DFT results

At the PBEsol level, TaMo₃ (Immm) shows a density of states within about 0.2 eV of the Fermi level of 0.460 states/eV per atom.
At the LDA level, Nb2Mo3N5 (P-6m2) shows a density of states within about 0.2 eV of the Fermi level of 0.430 states/eV per atom.